DFT results

Compound  Symmetry  System  Functional  Result  experiment
B1 MgSe  -  Nb incorporated on the Mg sublattice, 1-in-16 replacement  HSEsol  calculated width of the largest electronic gap close to EF 1.241 eV; calculated E_LUMO − E_HOMO 1.170 eV; total spin magnetic moment of the cell 3 μ_B; maximum atom-resolved spin moment 2.039 μ_B  undoped MgSe (zinc blende, F-43m): band gap 4.05 eV (300 K)
SrMgPd₅P₂  P4/mmm, No. 123  neutral interstitial Mg, 36 atoms per supercell, pure elements as reference  r2SCAN  defect formation enthalpy ΔHf 2.56 eV  -